BEEF-vdW on rev-vdW-DF2 geometries predicts that an ordered monolayer of the alcohol C8H18O (R-OH → RO* + H*, R = octyl, H* on a surface anion) on clean rutile GeO2 (110) surface (molecular coverage 4.2 nm⁻², 3 per periodic cell) (remark: this kind of calculation missed its lab check; sensitive to the slab's thickness; such changes were mostly too negative; protons moved, so the layer isn't quite the equation's product) has a work function shift relative to the uncoated surface, from the vacuum potential step in the absence of band bending of -2.26 eV.
optB88-vdW on rev-vdW-DF2 geometries predicts that an ordered monolayer of the carboxylic acid C7H5F9O2 (R-COOH → RCOO* + H*, R = 1H,1H,2H,2H-perfluorohexyl, H* on a surface anion) on clean rutile SnO2 (110) surface (molecular coverage 3.11 nm⁻², 2 per periodic cell) (remark: this kind of calculation missed its lab check; sensitive to the slab's thickness; such changes were mostly too negative) has a work function shift relative to the uncoated surface, from the vacuum potential step in the absence of band bending of -0.15 eV.
optB88-vdW on rev-vdW-DF2 geometries gives an ordered monolayer of the carboxylic acid C11H5F17O2 (R-COOH → RCOO* + ½ H2, R = 1H,1H,2H,2H-perfluorodecyl) on bare Ag(111) surface (molecular coverage 3.47 nm⁻², 1 per periodic cell) (remark: this kind of calculation missed its lab check; such changes were mostly too negative; noisy by about 0.05 eV) a work function change upon coating of 1.54 eV.
rev-vdW-DF2 predicts that an ordered monolayer of the amine C18H39N (R-NH2 → RNH2*, R = octadecyl) on bare Pt(111) surface (molecular coverage 4.28 nm⁻², 2 per periodic cell) (remark: this kind of calculation missed its lab check; such changes were mostly too negative) has a work function change upon coating of -3.42 eV.